Calculations on Mn6WO12 [R-3] with hybrid DFT (HSE06) yield a calculated direct gap E_g^dir of 2.49 eV, a crystallographic density D_x of 5.98 g/cm³ and a ΔE vs. competing phases of 59 meV/atom.
With DFT (r2SCAN), we obtain for Fe3Si4B [I4/mcm] a shear elastic modulus of 44 GPa and a tensile modulus of 122 GPa.
With DFT (r2SCAN), we obtain for ScRhCu2 [Pma2] a magnetic moment of 0.0 μB/atom.
Calculations on CuMnOSe [Pmmn] with DFT (r2SCAN) yield a mean atomic volume of 15 Å3/atom.